trigonal AgC2N3 [P3121], +3% uniaxial strain along [1-100], other dimensions held; GGA-PBEsol; strain energy per atom 0.444 meV per atom; uniaxial stress (tension positive) 0.304 GPa
BCT-ZnO, [001] axis strained by +2.4%, remaining dimensions unchanged; r²SCAN; strain energy per atom 5.076 meV per atom; uniaxial stress (tension positive) 5.344 GPa
NaAgGa2Te4 [I-4, no. 82], (001) in-plane biaxial strain of -2.25%; GGA-PBEsol; strain energy per atom 3.215 meV per atom; average of the two in-plane principal stresses (tension taken as positive) -0.742 GPa
Ga3AlPN3 [Pm], +0.8% uniaxial strain along [100]; SevenNet-0 (machine-learned potential); strain energy per atom 0.386 meV per atom; uniaxial stress (tension positive) 1.165 GPa
PbTa2O6 [P4/mmm, no. 123], +1.5% [001] uniaxial strain; GGA-PBEsol; strain energy per atom 2.997 meV per atom; uniaxial stress (tension positive) 4.490 GPa
Al2SiTe [I-42d, no. 122], sheared by +0.75% between the [001] and [100] axes; r²SCAN; strain energy per atom 0.192 meV per atom; shear stress 0.311 GPa
Cu3PS4 [Pmn21, no. 31], (010) in-plane biaxial strain of -0.5%; LDA; strain energy per atom 0.426 meV per atom; average of the two in-plane principal stresses (tension taken as positive) -0.837 GPa
ScGaAlN3 [P3m1, no. 156], +0.5% [1-100] uniaxial strain; GGA-PBEsol; strain energy per atom 0.261 meV per atom; uniaxial stress (tension positive) 1.855 GPa
Ga3TeSe2 [Cm, no. 8], (001) in-plane biaxial strain of +1%; rVV10; strain energy per atom 1.046 meV per atom; average of the two in-plane principal stresses (tension taken as positive) 0.584 GPa
HfPtS4 [P-3m1], +2% biaxial strain in the (0001) plane; SevenNet-0+D3(BJ) (machine-learned potential); strain energy per atom 7.169 meV per atom; average of the two in-plane principal stresses (tension taken as positive) 2.928 GPa
Si7C [Pmm2, no. 25], -1.6% [100] uniaxial strain; HSE03; strain energy per atom 2.629 meV per atom; uniaxial stress (tension positive) -2.971 GPa
Cd2Mg2SeTe3 [P3m1, no. 156], sheared by +3% between the [1-100] and [11-20] axes; GGA-PBEsol; strain energy per atom 1.141 meV per atom; shear stress 0.381 GPa
Hf2Ge [I4/mcm], +3% shear strain between [001] and [110]; PET-OMAD-S (machine-learned potential); strain energy per atom 4.369 meV per atom; shear stress 2.503 GPa
LaPtI [P-3m1, no. 164], (0001) in-plane biaxial strain of +1.5%; rVV10; strain energy per atom 2.701 meV per atom; average of the two in-plane principal stresses (tension taken as positive) 0.858 GPa
BaGaAlSe4 [P4/nbm, no. 125], (001) in-plane biaxial strain of -0.75%; r²SCAN+D3(BJ)-ATM+SOC; strain energy per atom 0.651 meV per atom; average of the two in-plane principal stresses (tension taken as positive) -0.488 GPa
Ba2LaTaO6 [R-3, no. 148], +2.4% [1-100] uniaxial strain; MACE-MPA-0 (machine-learned potential) (remark: doubtful: the cells may differ in a second way, such as a distortion that only some of them made, so their differences needn't come from the stated change); strain energy per atom 2.441 meV per atom; uniaxial stress (tension positive) 2.824 GPa
GaAlNAs [P2221], +2% biaxial strain in the (010) plane, other dimensions held; GGA-PBEsol; strain energy per atom 9.182 meV per atom; average of the two in-plane principal stresses (tension taken as positive) 4.368 GPa
SiGe [P-6m2], +0.5% biaxial strain in the (0001) plane; LDA; strain energy per atom 0.661 meV per atom; average of the two in-plane principal stresses (tension taken as positive) 1.038 GPa
rock-salt YN [Fm-3m], +3% uniaxial strain along [001]; GGA-PBEsol; strain energy per atom 11.04 meV per atom; uniaxial stress (tension positive) 7.975 GPa
CdTe, +1% [001] uniaxial strain; LDA; strain energy per atom 0.253 meV per atom; uniaxial stress (tension positive) 0.243 GPa
MgSc2GeO6 [P-3m1], +0.8% biaxial strain in the (0001) plane; GAM; strain energy per atom 1.021 meV per atom; average of the two in-plane principal stresses (tension taken as positive) 1.734 GPa
BeZn3Te4 [P-4m2], +2.4% biaxial strain in the (100) plane; SevenNet-l3i5 (machine-learned potential); strain energy per atom 8.777 meV per atom; average of the two in-plane principal stresses (tension taken as positive) 2.054 GPa
Zn6S3Se2Te [P3m1, no. 156], +1.5% biaxial strain parallel to (0001), zero out-of-plane strain; Stillinger-Weber (force field); strain energy per atom 7.111 meV per atom; average of the two in-plane principal stresses (tension taken as positive) 3.273 GPa
Ge6SSeTe4 [P3m1, no. 156], (0001) in-plane biaxial strain of -2%; rVV10; strain energy per atom 5.730 meV per atom; average of the two in-plane principal stresses (tension taken as positive) -1.691 GPa